tetragonal Ag1 Cl1 Cs2 [#123] by PBEsol => min. optical phonon freq. at Γ (imag. as negative) 39.40 cm-1, mean electronic dielectric constant ε_∞ 5.196, long-wavelength refractive index n_∞ averaged over polarisation directions 2.280
rhombohedral Ba1 Cd1 Ga1 Pd1 [#160] by PBEsol => E_f -0.47 eV/atom
trigonal Be1 S5 Se3 Zn7 [#156] by PBEsol => long-wavelength refractive index n_∞ averaged over polarisation directions 2.532
In3AuO6 [P-1] by MACE-MPA-0 (machine-learned potential) => bulk modulus 138 GPa
cubic Al1 Cu1 Ni1 Ti1 [#216] by RPA@r²SCAN => E_f -0.47 eV/atom
trigonal In2 Ni1 Pd3 [#164] by r2SCAN (remark: without LO-TO splitting) => highest optical phonon frequency at Γ 194 cm-1
orthorhombic Au1 Cu1 Pd8 [#65] by HSE06 => mean atomic volume 15.0 Å^3/atom
SrAu2SiS3Se [P1] by PBEsol => E_f -0.78 eV/atom
monoclinic Ga2 S1 Se2 [#8] by PBEsol => aggregate shear-wave velocity V_S 1.849 km/s, Debye temperature from elastic constants 206.9 K
cubic N1 O3 Sc4 [#221] by r2SCAN => electron-phonon coupling constant λ 0.564, mean free path l_e of conduction electrons at 300 K 5.461 nm
rhombohedral Ag3 Au1 Se2 [#167] by r2SCAN => D_calc 8.575 g cm⁻³, average nearest-neighbour interatomic distance 2.624 angstrom, a-axis lattice constant 7.372 angstrom, length of lattice vector c 16.75 angstrom, mean bond length between the Ag site and its 6 nearest neighbours 2.844 angstrom; vs lab value: Ag3 Au1 Se2 (fischesserite, I4132): density 9.1 g/cm³ (X-ray density)
monoclinic Mo1 Nb1 W4 [#12], P = 6 GPa by PET-OMAD-S (machine-learned potential) => mean atomic volume 15.6 Å^3/atom
trigonal Ca2 H1 N1 [#164] by r²SCAN+D3(BJ) => E_f -0.93 eV/atom
trigonal Al1 As1 Ga1 N1 [#156], P = 6 GPa by PBEsol => calculated electronic band gap 0.00 eV
InGaAl2N4 [P-42m], +1.6% biaxial strain in the (110) plane by r2SCAN => E(ε) − E(0) 7.072 meV atom⁻¹, average in-plane stress (tensile positive) 6.103 GPa
monoclinic Al1 B1 In1 Sb3 [#8] by PBEsol => density of states within about 0.2 eV of the Fermi energy 0.046 states/eV per atom, G_VRH 32.47 GPa, Young's modulus (Voigt–Reuss–Hill average) 82.46 GPa, ν_VRH 0.270, calculated Vickers hardness (empirical relation) 4.902 GPa, polycrystalline longitudinal sound velocity 4.367 km/s